Computed values

PET-OMat-S (machine-learned potential) run on Ti2CrMoAl12 intermetallic (space group P4/mmm) finished: lowest zone-centre optic mode frequency (negative when imaginary) = 86.51 1/cm
r²SCAN run on titanium (space group Im-3m) finished: DOS within ~0.2 eV of E_F = 2.208 states/eV per atom, avg. Fermi velocity v_F = 2.963 10⁵ m/s
GGA-PBEsol run on Hf2Zr4CN5 (space group P3m1) finished: atomic volume = 11.8 Å³/atom
GGA-PBEsol run on ordered GaSe0.25S0.75, free-standing 2D crystal, in-plane uniaxial ε = +1.6%, ⊥ shortest lattice translation, other dimensions kept constant finished: elastic strain energy = 1.542 meV atom⁻¹, uniaxial stress as force per unit width (positive for tension) = 1.244 N/m
HSE03 run on BiAlPAs (space group Pmm2) finished: computed electronic band gap = 0.00 eV
GGA-PBE run on TaWAl intermetallic (space group P-6m2) finished: N(E_F) = 0.624 states/eV per atom, avg. Fermi velocity v_F = 4.720 10⁵ m/s
PET-MAD-S 1.6 (machine-learned potential) run on W4Mo3 intermetallic (space group Fmm2) finished: atomic volume = 15.9 Å³/atom
LDA run on ordered Sn0.5Si0.5O2 (space group Cmmm), +1% (001) biaxial strain, out-of-plane dimension fixed finished: elastic strain energy = 3.163 meV atom⁻¹, average in-plane stress (tensile positive) = 5.134 GPa
r²SCAN run on dimolybdenum nitride (space group R-3m) finished: DOS within ~0.2 eV of E_F = 0.540 states/eV per atom, avg. Fermi velocity v_F = 4.069 10⁵ m/s
PET-MAD-S 1.6+D3(BJ) (machine-learned potential) run on PbSrF2I2 (space group R-3m) finished: E_f = -2.47 eV/atom
GGA-PBEsol run on CsZnBr3 (space group P63/mmc) (remark: doubtful) finished: hole effective mass (harmonic mean over directions) = 1.028 m₀
GGA-PBEsol run on ordered Ga0.5Al0.5Sb (space group P-4m2) finished: E_f = -0.12 eV/atom
r²SCAN run on ZrMnSi (zirconium manganese silicide) (space group Pnma), FM state finished: net magnetic moment μ = 0.96 μB/atom
PBEsol+D3 run on InAl2N3 (indium aluminum nitride) (space group P3m1), uniaxial strain ∥ [1-100]: -1% finished: computed electronic band gap = 0.65 eV
PET-OMat-S (machine-learned potential) run on tungsten disulfide, free-standing 2D crystal finished: mean in-plane stiffness (2D Young's modulus) = 129.0 N/m
MACE-MPA-0 (machine-learned potential) run on PbCdTe2 (lead cadmium telluride) (space group C2/m) finished: isotropic shear modulus μ (Hill approximation) = 17.58 GPa, VRH-averaged elastic modulus E = 45.82 GPa